Calculated properties

Compound; System; Theory; Remark; Result
amorphous In-Ga oxide (In:Ga = 1:1); "In atom (neighbours O at 2.09, 2.14, 2.22, 2.22, 2.26 and 2.27 Å; nearest metal In at 3.26 Å), defect-free, quenched sample 3"; HSE06 ΔSCF on r2SCAN geometries; "not checked against measurements; a learned potential made the glass"; indium 3d core-level binding energy minus its mean value in the film without defects -0.21 eV
Mo(CH3)Cl2* fragmentation step giving MoCl2* + CH3* on an Mo(110) slab; -; RPBE//rev-vdW-DF2; -; E_a from the adsorbed reactant 0.03 eV
4H-silicon carbide; P_Si–H_i complex, at the k site of the Si sublattice, magnetization 0 μB (charge state +2) and 1 μB (charge state +1), metastable geometry in charge state +1; DFT (r2SCAN); "one charge is never the lowest (negative U); it has rearranged away from the named sites; the pair isn't bound at some charges; one vibration describes it poorly; such values missed their lab check"; "S_HR in charge state +2, from the geometry of charge state +1 13; energy of the effective phonon mode at charge +2, 1D configuration coordinate for the +2/+1 transition 54 meV; energy of the effective phonon mode at charge +1, 1D configuration coordinate for the +2/+1 transition 60 meV; full width at half maximum of the emission band at 0 K for hole capture at charge +1 0.33 eV"
monoclinic hafnium oxide; Ag_Hf, M_tot = 1 μ_B at q = -2, M_tot = 0 μ_B at q = -3; hybrid DFT (HSE06); "the host also self-traps holes; such barriers missed their lab check, and real ones can be far lower"; Marcus barrier for hole capture in charge state -3 0.67 eV
reaction Ti(CH3CH(CH3)O)2N* → Ti(CH3CH(CH3)O)2* + N* on N/Ti-terminated TiN(100); -; rev-vdW-DF2; -; "r(Ti···N) of the scissile bond in the transition structure 2.69 Å; modulus of the imaginary harmonic frequency of the transition structure on a rigid slab 79 cm^-1; net charge on the adsorbate at the saddle point (Bader partitioning) -0.66 e; ΔE_ZPE‡ for the forward reaction -0.03 eV"
antimony-doped SiGe (F-43m) with a dopant concentration of 3.7×10²⁰ atoms/cm³ (1.56% of the germanium replaced); ordered-alloy model without spin-orbit coupling, periodic arrangement of neutral dopant atoms, undoped bulk r2SCAN cell dimensions; LAK on r2SCAN geometries; not checked against measurements; penetration of the Fermi level into the conduction band 0.141 eV
amorphous InGaZnO_x (In/Ga/Zn molar ratio 3/1/2); "O atom (bonded to 1 In and 3 Zn; 3.23 Å from the defect) at an O vacancy holding one H (charge -1; as H on metal; the missing O was bonded to 2 In and 2 Zn; nearest metals In at 1.3 Å, In at 1.7 Å, In at 2.8 Å, Zn at 3.8 Å and Ga at 3.8 Å)"; DFT (r2SCAN); "such values missed their lab check; a learned potential made the glass; metals trap two of the electrons, and in HSE06 such forms are almost never as stable as charge +1"; "¹⁷O quadrupolar coupling constant C_Q -2.54 MHz; EFG asymmetry parameter η 0.89"
gas-phase reaction Sc(OMe)3 + NH3 → Sc(NH2)(OMe)2 + MeOH; -; PBE0-D3(BJ); not checked against measurements; "reaction enthalpy ΔH_r at T = 298 K 72.3 kJ mol⁻¹; entropy of reaction, ΔS_rxn (T = 298 K, P = 1 bar) 13 J/(mol K)"
amorphous indium zinc oxide with an atomic In:Zn ratio of 1:3; O atom (neighbours Zn at 1.97 Å (which has 5 O), Zn at 1.98 Å (4 O), Zn at 2.02 Å (5 O), In at 2.21 Å (6 O)), undefected host, quenched structure no. 1, broadening width 1 eV, energies corrected to reproduce the experimental peak in ZnO; LAK with a full core hole on r2SCAN geometries; "such values missed their lab check; a learned potential made the glass"; O K-edge XAS peak position (5th of 5 peaks) 544.2 eV
the Σ13 (510)[001] symmetric tilt grain boundary in bcc W; -; DFT (PBEsol); not checked against measurements; work of separation of the interface 6.09 J/m²
Cl substituting for Al at the coincidence interface of IrAl(110) with Ta-terminated WC-type TaN(0001); one solute atom per 1.14 nm², matched at 9:16 surface cells, rotated by 5.9°, TaN strained by -0.4% and -4.2%; DFT (r2SCAN); "not checked against measurements; an idealized interface, with no sites tried inside the TaN; the host has moments that may be an artifact; the conductor would break within itself first"; surface segregation energy of a substitutional solute from bulk IrAl onto the IrAl fracture surface (< 0 when bound) -4.62 eV
ligand substitution in aqueous medium ([As(OH)3] + C6H6O2 ⇄ [As(C6H4O2)(OH)] + 2 H2O); ligand, in any protonation state: catecholate; r2SCAN-D4/SMD//B3LYP-D4 with 12 explicit outer waters; "not checked against measurements, and ωB97M-V/SMD's mean absolute error on binding constants is 1.8 log units; a structure keeps a stray imaginary mode"; log10 equilibrium constant (25 °C) -2.5